Calculated properties

At the HSE06 level, Ga_Cu in Cu₂Al₃ in P3̄m1 (1 in 12) shows a substitutional energy of 1.64 eV.
According to LDA, SnPt₃Se₈ in P3̄m1 has a mean density of states in a window of roughly ±0.4 eV centred on EF of 0.207 states/eV per atom.
According to AM05, In_Ca (site 2 of 2) in two-layer pseudowollastonite (CaSiO₃) (1 in 6) has a net spin magnetic moment per cell of 0.999 Bohr magnetons and a maximum local spin moment of 0.444 Bohr magnetons.
At the HSEsol level, the (112̄0) In₂AlNAs₂ surface in P3m1 (7.9 Å film) shows an E_vac − E_VBM of 5.51 eV.
At the HISS level, a neutral Al vacancy (site 1 of 2) in Al3B2As5 in I-4m2 (50-atom cell) shows a calculated ε(lowest unoccupied) − ε(highest occupied) of 0.403 eV, a net spin magnetic moment per cell of 1 Bohr magnetons and a maximum local spin moment of 0.202 Bohr magnetons.
When undoped MoO3 (Pnma) is measured, the optical gap is 3.05 eV (direct edge, optical spectra). According to PBEsol, Re_Mo (site 2 of 2) in beta′-MoO₃ (1 in 8) has a calculated largest gap near EF of 0.475 eV and a calculated ε(lowest unoccupied) − ε(highest occupied) of 0.000 eV.
At the r2SCAN level, the (11-20) surface of Sc2SnN in R-3m (6.5 Å film) shows a mean density of states in a window of roughly ±0.2 eV centred on EF of 0.596 states/eV per atom.
At the HSE06 level, the (100) In₂AlPSb₂ surface in I4̄m2 (8.8 Å film) shows a calculated E_gap of 1.36 eV.
According to r2SCAN+rVV10, the (110) Ni₂PtF₈ surface in C2/m (10.8 Å film) (remark: not the ground state) has a net magnetization of 0.36 μB/atom.
At the PBEsol level, RaMgSbH in P3m1 shows a cell volume per atom of 26.1 Å3/atom.
According to r2SCAN+SOC, the (110) surface of SrCaInN in Cmcm (10.6 Å film) has a WF of 2.58 eV.
At the HSE06 level, pyrite-type PtN₂ shows a calculated largest gap near EF of 2.454 eV and a calculated ε(lowest unoccupied) − ε(highest occupied) of 2.454 eV.
At the r2SCAN level, Ca_La in β-LaYbS₃ (1 in 6) (remark: doubtful) shows a substitutional energy of 1.92 eV.
At the r2SCAN level, the (110) Ca₃Co₄Ga₂ surface in C2/m (7.6 Å film) shows a mean nearest-neighbour (NN) spacing of 2.523 Å, a distance between the top and bottom atomic planes of the slab of 6.868 Å and a smallest interatomic separation of 2.321 Å.
At the HSE06 level, neutral Ir_Ga (11-fold site) in ZrIrGa₅ in P4/mmm (28-atom cell) shows a mean density of states in a window of roughly ±0.4 eV centred on EF of 0.267 states/eV per atom.
According to PET-MAD-S 1.6 (machine-learned potential), neutral V_Rh (next to 2 Al and 10 Rh) in Rh₇Al in Fm3̄m (32-atom cell, Al-rich) has a defect formation energy of 1.76 eV.
According to GW (G0W0@PBEsol), neutral S_Se in SnPtS₃Se in C2/m (48-atom cell) has a calculated largest gap near EF of 1.387 eV and a calculated ε(lowest unoccupied) − ε(highest occupied) of 1.387 eV.
According to HSE06, the (010) InAl₂B₂As₅ surface in Cm (5.6 Å film) has a calculated E_gap of 0.73 eV.
At the MACE-MPA-0 (machine-learned potential) level, a neutral Pt-on-Co antisite (site 2 of 2) in Co2PtNi2Al5 in P4mm (40-atom cell, from the pure elements) shows a defect formation energy of -0.57 eV.
According to SevenNet-0 (machine-learned potential), V₁₁Ir in Immm has a ΔHf of -0.17 eV per atom.
According to PBEsol, Zr₄NS in I4₁md (remark: without LO-TO splitting) has a highest-frequency Γ mode without LO–TO splitting of 510 cm⁻¹.
At the MACE-MPA-0 (machine-learned potential) level, neutral Sb_Hf in Hf₂ZrNi₄Sb₄ in I4̄2m (33-atom cell, from the pure elements) shows a defect formation energy of 2.93 eV.
At the HSE06 level, neutral V_S (site 4 of 4) in Zn₇S₄Se₃ in Cm (28-atom cell) shows an average outward breathing displacement of the defect's nearest neighbours of -0.177 Å and a maximum host-atom displacement of 0.661 Å.
At the r2SCAN level, Ca₄Ir₄SO₁₃ in C2 (far pair) shows a length of lattice vector a of 10.43 Å, a cell length b of 10.18 Å, a unit-cell edge length c of 10.47 Å and a minimum S–S separation of 4.326 Å.